{"formula": "gas-phase reaction Ru(cyclo[CHCHCHCHN])(EtCp) + C6H5OH → Ru(OC6H5)(EtCp) + cyclo[CHCHCHCHNH]", "case": "second reactant: a molecular model of a phenolic hydroxyl; surface modeled: an oxidised carbon mask, or a resist", "xc": "ωB97M-V//ωB97X-D3(BJ)", "ratio of the Eckart tunneling-corrected to the uncorrected rate constant for the highest TS at 100 °C": 1, "ratio of the Eckart tunneling-corrected to the uncorrected rate constant for the highest TS at 200 °C": 1, "ratio of the Eckart tunneling-corrected to the uncorrected rate constant for the highest TS at 300 °C": 1, "ratio of the Eckart tunneling-corrected to the uncorrected rate constant for the highest TS at 400 °C": 1}